Relaxed structures from a DFT study of an ordered monolayer of the alkyne C20H38 (C-H* + R-C≡CH → C-CH=CHR*, R = octadecyl) on diamond(111), with one H on each top C atom

They can include metastable forms, forms that only their symmetry keeps from distorting, and reference structures, such as a clean host or a free molecule. Many lattices were held, and may come from another functional. Learned potentials proposed many of the starting structures, and made any amorphous part.

A slab (50 C and 48 H atoms), relaxed in rev-vdW-DF2 with the first 15 atoms held:
98
Lattice="-6.2885 2.1784 0 0 -4.3568 0 0 0 54" pbc="T T F"
H -1.258 -3.631 1
H -5.031 -1.452 1
H -2.515 -1.452 1
H 0 -1.452 1
H -3.773 0.726 1
C -1.258 -3.631 2.101
C -5.031 -1.452 2.101
C -2.515 -1.452 2.101
C 0 -1.452 2.101
C -3.773 0.726 2.101
C -3.773 -2.178 2.614
C -1.258 -2.178 2.614
C -5.031 0 2.614
C -2.515 0 2.614
C 0 0 2.614
C -6.287 -2.178 4.158
C -3.775 -2.177 4.16
C -1.256 -2.179 4.158
C -5.031 0.001 4.167
C -2.517 -0.001 4.159
C -2.516 -2.903 4.664
C -6.285 -0.731 4.678
C -3.777 -0.728 4.684
C -1.257 -0.725 4.668
C -5.032 1.458 4.682
C -2.516 -2.902 6.2
C -0.004 -2.907 6.231
C -3.769 -0.724 6.249
C -1.258 -0.726 6.211
C -5.032 1.452 6.238
C -1.271 -3.631 6.7
C -2.502 -1.457 6.704
C -0.009 -1.458 6.709
C -3.764 0.736 6.71
C -5.023 -1.445 6.789
H -1.325 -3.619 7.809
H -2.454 -1.49 7.809
H -0.037 -1.498 7.814
H -3.741 0.784 7.811
C -5.12 -1.506 8.312
H -5.998 -2.063 8.651
H -3.461 -0.481 9.207
C -4.383 -1.058 9.339
H -5.694 -1.941 10.764
C -4.753 -1.36 10.764
H -3.259 -2.932 10.863
H -1.989 -0.772 11.252
H -4.962 -0.421 11.316
C -3.664 -2.142 11.524
C -2.523 -1.287 12.076
H -1.005 -2.821 12.243
H -4.135 -2.669 12.374
H -2.952 -0.486 12.708
C -1.527 -2.103 12.902
H -6.252 1.573 12.937
H -2.085 -2.719 13.634
C -0.501 -1.255 13.653
H -5.226 -0.569 13.75
H -1.03 -0.566 14.34
C -5.781 0.092 14.445
H -4.265 -2.723 14.573
H -0.036 -2.767 15.13
C -4.786 0.928 15.249
H -3.206 -0.549 15.27
C -3.749 0.09 15.995
H -5.335 1.563 15.971
H -2.223 -2.736 16.095
H -4.265 -0.611 16.681
H -1.176 -0.563 16.824
C -2.744 0.927 16.784
H -3.287 -2.784 17.502
C -1.711 0.092 17.539
H -0.167 -2.751 17.613
H -2.231 -0.593 18.237
C -0.698 -3.424 18.315
H -5.437 1.601 18.393
H -1.236 -2.757 19.017
C -5.967 -2.078 19.091
H -4.402 -0.585 19.14
H -0.21 -0.562 19.801
C -4.945 -1.235 19.854
H -3.418 -2.765 19.967
H -5.476 -0.546 20.539
C -3.939 -2.066 20.65
H -2.362 -0.587 20.672
H -4.482 -2.706 21.374
C -2.907 -1.223 21.398
H -1.376 -2.747 21.521
H -3.429 -0.521 22.076
C -1.904 -2.05 22.2
H -0.356 -0.545 22.228
H -2.45 -2.689 22.922
C -0.879 -1.2 22.95
H -5.588 -0.525 23.061
H -1.409 -0.519 23.641
C -6.142 0.156 23.729
H -5.406 0.802 24.235
H -0.342 -2.643 24.499

A slab (50 C and 48 H atoms), relaxed in rev-vdW-DF2 with the first 15 atoms held:
98
Lattice="-6.2885 2.1784 0 0 -4.3568 0 0 0 54" pbc="T T F"
H -1.258 -3.631 1
H -5.031 -1.452 1
H -2.515 -1.452 1
H 0 -1.452 1
H -3.773 0.726 1
C -1.258 -3.631 2.101
C -5.031 -1.452 2.101
C -2.515 -1.452 2.101
C 0 -1.452 2.101
C -3.773 0.726 2.101
C -3.773 -2.178 2.614
C -1.258 -2.178 2.614
C -5.031 0 2.614
C -2.515 0 2.614
C 0 0 2.614
C -3.771 -2.177 4.16
C -1.259 -2.179 4.159
C -5.029 -0.002 4.159
C -2.516 0 4.167
C -0.002 -0.001 4.157
C -2.514 -2.899 4.682
C -0.001 -2.905 4.667
C -3.77 -0.729 4.685
C -1.262 -0.731 4.679
C -5.03 1.453 4.663
C -2.516 -2.906 6.238
C 0 -2.906 6.21
C -1.254 -0.729 6.234
C -5.03 1.454 6.197
C -3.778 -0.726 6.25
C -1.25 -3.636 6.711
C -5.045 -1.458 6.703
C -6.273 0.725 6.698
C -3.783 0.736 6.71
C -2.525 -1.45 6.792
H -1.224 -3.664 7.817
H -5.095 -1.495 7.807
H -6.208 0.736 7.805
H -3.806 0.787 7.81
C -2.414 -1.483 8.318
H -1.485 -1.952 8.654
H -4.125 -0.534 9.174
C -3.16 -1.021 9.332
H -1.196 -3.899 10.487
H -0.532 -1.179 10.526
C -2.7 -1.07 10.775
C -1.283 -0.519 11.002
H -2.758 -2.103 11.175
H -3.404 -0.48 11.388
H -5.753 -0.986 12.148
H -5.078 1.745 12.311
C -0.948 -0.341 12.482
C -5.848 -1.93 12.723
H -1.707 0.321 12.944
H -1.037 -1.312 13.007
H -4.102 -0.091 13.852
H -3.398 -1.699 14.058
C -5.558 -1.651 14.198
C -4.187 -1.024 14.444
H -0.054 -3.159 14.601
H -5.643 1.764 14.776
H -2.468 0.852 15.535
H -1.755 -0.746 15.774
C -3.914 -0.709 15.915
C -2.548 -0.068 16.148
H -4.706 -0.036 16.299
H -3.992 -1.638 16.514
H -0.828 -2.522 17.214
H -0.117 -4.119 17.469
C -2.275 0.276 17.611
C -0.908 -3.436 17.836
H -3.067 0.955 17.984
H -2.353 -0.642 18.226
H -5.468 0.65 18.903
H -4.765 -0.95 19.164
C -0.636 -3.08 19.297
C -5.555 -0.263 19.525
H -1.426 -2.396 19.663
H -0.721 -3.995 19.917
H -3.813 -2.728 20.618
H -3.132 0.018 20.875
C -5.292 0.091 20.988
C -3.918 0.713 21.233
H -6.078 0.786 21.344
H -5.395 -0.821 21.608
H -2.168 -1.778 22.348
H -1.504 -3.393 22.611
C -3.664 1.054 22.701
C -2.288 -2.694 22.961
H -4.447 -2.604 23.054
H -3.78 0.138 23.313
H -0.517 -0.831 24.097
C -2.043 -2.353 24.431
H -6.155 -0.28 24.376
C -0.659 -1.756 24.679
H -2.824 -1.65 24.776
H -2.169 -3.266 25.041
H -0.502 -1.512 25.741
